[r²SCANh] wurtzstannite Cu2ZnSiSe4, (010) in-plane biaxial strain of +1%: calculated minimum direct band gap = 1.536 eV; vs expt.: unstrained Cu2ZnSiSe4 (wurtz-stannite, Pmn21): smallest direct gap 2.35 eV (300 K)
[r²SCAN+D3(BJ)-ATM] TiAlRu (Pmma): calculated band gap = 0.0 eV
[DFT (LDA)] SrLi6Zn4 (P-6m2) (remark: doubtful: it includes the strain energy of another functional's geometry): formation energy per atom = -0.1 eV per atom
[hybrid DFT (HSE06)] Rb2NiBrCl2I (Amm2), on the lattice of Rb2PdBrCl2I: average nearest-neighbour interatomic distance = 2.626 angstrom, average Ni-site bond length (4 nearest neighbors) = 2.326 angstrom